Within HSE06 + spin-orbit coupling, BaAuScSe3 (space group P2_1/m) is found to have a ni(600 K) of 1.3e+16 cm^-3 and a ni(900 K) of 3.9e+17 cm^-3. Within r²SCAN + spin-orbit coupling, AgCuGeSe3 (space group Cc) (remark: The undoped crystal's own electrons and holes change the coefficient by 10 μV/K or more up to 10¹⁹ per cm³ at 300 K, up to 10²⁰ at 600 K and up to 10²⁰ at 900 K, and the second set's often at heavier doping and lower temperature too. Those values, of which some even have their sign reversed, hang on the gap, and on giving electrons and holes the same relaxation time. r2SCAN usually makes a gap too narrow. HSE06 gives these bands a gap of 0.41 eV) is found to have a ni(300 K) of 1.6e+18 cm^-3, a ni(600 K) of 1e+19 cm^-3 and a ni(900 K) of 3.5e+19 cm^-3. Within HSE06 + spin-orbit coupling, CdSnSbAs (space group Cc) is found to have a ni(300 K) of 7.6e+16 cm^-3, a ni(600 K) of 7e+17 cm^-3 and a ni(900 K) of 2.3e+18 cm^-3. Within r²SCAN + spin-orbit coupling, CuTaS3 (space group Pnma) (remark: The undoped crystal's own electrons and holes change the coefficient by 10 μV/K or more up to 10¹⁹ per cm³ at 600 K and up to 10²⁰ at 900 K, and the second set's often at heavier doping and lower temperature too. Those values, of which some even have their sign reversed, hang on the gap, and on giving electrons and holes the same relaxation time. r2SCAN usually makes a gap too narrow. HSE06 gives these bands a gap of 1.15 eV) is found to have a ni(300 K) of 9.7e+14 cm^-3, a ni(600 K) of 1e+18 cm^-3 and a ni(900 K) of 1.3e+19 cm^-3.